Simulation summary

Pb7Se2Te5 in C2/m, No. 12 by PBEsol (remark: without LO-TO splitting) => highest zone-center phonon 123 cm⁻¹
Sr3CaN2Br2 in R-3m, No. 166 by r2SCAN (remark: without LO-TO splitting) => highest zone-center phonon 413 cm⁻¹
BeCd3Se2Te2 in Pmm2, No. 25, using the BeMg3Se2Te2 cell parameters by SevenNet-l3i5 (machine-learned potential) (remark: without LO-TO splitting) => highest zone-center phonon 426 cm⁻¹
TiAgAl in P63/mmc, on the lattice of TiPdAl by HISS (remark: without LO-TO splitting) => highest zone-center phonon 320 cm⁻¹
Be4S3O in P-43m by PBEsol (remark: without LO-TO splitting) => highest zone-center phonon 703 cm⁻¹
Nb2V3Fe in R-3m, -1.5% biaxial strain in the (0001) plane by r2SCAN (remark: without LO-TO splitting) => highest zone-center phonon 415 cm⁻¹
CoPdNi4 in Cmmm, No. 65, (001)-plane biaxial strain: +2.25%, cell clamped out of plane by r2SCAN (remark: without LO-TO splitting) => highest zone-center phonon 247 cm⁻¹
LN-type ZnSnO3, +4.5% [1-100] uniaxial strain, lateral dimensions fixed by r2SCAN (remark: without LO-TO splitting) => highest zone-center phonon 657 cm⁻¹